{"formula": "GdI", "sg": "R-3m", "xc": "r2SCAN+rVV10", "L*": 61, "a* value": -3, "CIE b*": 2, "CIELAB chroma C*": 4}